{"formula": "TiCrAs2", "sg": "Pmc21", "case": "fixed TiMoAs2 cell", "xc": "r²SCAN", "D(E) averaged from about 0.2 eV below to about 0.2 eV above E_F [states/eV per atom]": 0.572}